When a neutral Ta vacancy (3-fold site) in TaNbC2 in P31m (36-atom cell) is calculated with DFT-r2SCAN, the average nearest-neighbor outward relaxation at the defect site is 0.458 angstrom and the maximum atomic displacement in the host lattice is 0.459 angstrom.
We ran DFT-r2SCAN on a neutral Pd vacancy (site 2 of 3) in Ca2Pd4Ga3Sb in P-4m2 (30-atom cell) and found that its average nearest-neighbor outward relaxation at the defect site is -0.225 angstrom and its maximum atomic displacement in the host lattice is 0.237 angstrom.
When neutral V_Hf in monoclinic Mg3Hf2TaN6 in #12 (36-atom simulation cell) is calculated with DFT-r2SCAN, the average nearest-neighbor outward relaxation at the defect site is 0.140 angstrom and the maximum atomic displacement in the host lattice is 0.192 angstrom.
When neutral V_La (next to 4 Cl and 2 In) in triclinic La4InCl5 in #2 (30-atom simulation cell) is calculated with DFT-r2SCAN, the average nearest-neighbor outward relaxation at the defect site is 0.051 angstrom and the maximum atomic displacement in the host lattice is 0.540 angstrom.
We ran DFT-r2SCAN on a neutral Ti vacancy (site 1 of 3) in TiCu2Al in P4mm (48-atom cell) and found that its average nearest-neighbor outward relaxation at the defect site is -0.090 angstrom and its maximum atomic displacement in the host lattice is 0.232 angstrom.
When neutral V_O (site 2 of 3) in tetragonal BaLaTi2O6 in #123 (30-atom simulation cell) is calculated with DFT-r2SCAN, the average nearest-neighbor outward relaxation at the defect site is -0.029 angstrom and the maximum atomic displacement in the host lattice is 0.126 angstrom.
We ran DFT-r2SCAN on neutral Vac_W (site 2 of 2) in orthorhombic VW4Si10 in #69 (45-atom simulation cell) and found that its average nearest-neighbor outward relaxation at the defect site is -0.055 angstrom and its maximum atomic displacement in the host lattice is 0.098 angstrom.
When a neutral Ni vacancy in NbCo4Ni in F-43m (24-atom cell) is calculated with DFT-r2SCAN, the average nearest-neighbor outward relaxation at the defect site is 0.021 angstrom and the maximum atomic displacement in the host lattice is 0.034 angstrom.